First-principles data

At the HISS level, N on O's site in amorphous In-Ga-Zn oxide (In:Ga:Zn = 1:1:4) (at an O site originally bonded to Zn at 1.97 Å, Zn at 1.97 Å, In at 2.08 Å, In at 2.48 Å, Fermi level at the conduction band minimum, against ½N2 and ½O2) (remark: a learned potential made the glass; not checked against measurements, and a related check on crystals missed; a single hole may be bound too weakly; one site in one model) shows a formation energy (charge 0) of 4.73 eV.
According to optB88-vdW//rev-vdW-DF2, BBB adsorbed on Si-terminated PtSi(011) (axes b < a < c) (remark: the same calculation in rev-vdW-DF2 missed its lab check) has a formation energy (against BH3(g) and H2(g)) of -0.35 eV.
At the r2SCAN level, one added water molecule (whole or as two hydroxyls) in amorphous In-Zn oxide (In:Zn = 1:5) (at a site beside a void where it rests at charge 0 as two hydroxyls, with O bonded to Zn at 1.94 Å, Zn at 1.98 Å, Zn at 2.30 Å, and O bonded to Zn at 1.97 Å, Zn at 2.16 Å, Zn at 2.22 Å, Fermi level at the conduction band minimum, against water vapour) (remark: a learned potential made the glass; not checked against measurements, and a related check on crystals missed; without dispersion; one site in one model) shows a formation energy (charge 0) of -0.94 eV.
At the RPBE//rev-vdW-DF2 level, CH2CC(C)CHCHC adsorbed on Ni/Si-terminated NiSi(111) (remark: the same calculation in rev-vdW-DF2 missed its lab check) shows a formation energy (against CH4(g) and H2(g)) of 11.00 eV.
According to RPBE//rev-vdW-DF2, Mo(CH2CHCH2)(CH2CHCH) adsorbed on Mo(110) (remark: the same calculation in rev-vdW-DF2 missed its lab check; some starts fell apart, so it may be short-lived) has a formation energy (against Mo(s), CH4(g) and H2(g)) of 6.17 eV.
According to RPBE//rev-vdW-DF2, the CH₃CHCHCH₂/Ir(111) adsorption system (remark: the same calculation in rev-vdW-DF2 missed its lab check) has a formation energy (against CH4(g) and H2(g)) of 3.67 eV.
According to RPBE//rev-vdW-DF2, Mo(OH)Cl adsorbed on the Mo/N-terminated (001) surface of β-Mo₂N (remark: the same calculation in rev-vdW-DF2 missed its lab check) has a formation energy (against Mo(s), HCl(g), H2O(g) and H2(g)) of -1.20 eV.
According to DD-PBE0, the F_O defect in a-In-Zn-O (In/Zn = 5/1) (at an O site originally bonded to Zn at 1.93 Å, In at 2.10 Å, In at 2.14 Å, Fermi level at the conduction band minimum, against ½F2 and ½O2) (remark: a learned potential made the glass; not checked against measurements; one site in one model) has a formation energy (charge +1) of -1.84 eV.